Formula & Symmetry & Method & Result & observed \\
\hline
Cr$_2$Fe$_3$Ni$_9$P$_7$ & No. 174 & DFT-r2SCAN & calculated density 7.12 g/cm^3; decomposition energy (negative if stable) 23 meV per atom; cohesive energy per atom 4.61 eV per atom; density of states at the Fermi level 0.35 per eV per atom & - \\
CrKSe$_2$ & No. 160 & DFT-r2SCAN & calculated density 4.38 g/cm^3; decomposition energy (negative if stable) 7 meV per atom; cohesive energy per atom 3.47 eV per atom & - \\
GeLi$_2$Se$_4$Zn & No. 7 & r²SCAN+rVV10 & calculated density 4.21 g/cm^3; decomposition energy (negative if stable) -19 meV per atom; cohesive energy per atom 3.37 eV per atom & density 4.193 g/cm³ (monoclinic, calculated from X-ray cell) \\
cubic sodium antimonide & - & DFT-PBE & calculated density 2.96 g/cm^3; decomposition energy (negative if stable) 24 meV per atom; cohesive energy per atom 1.91 eV per atom & Na3Sb (hexagonal, P63/mmc): density 2.67 g/cm³ (calculated from crystal structure) \\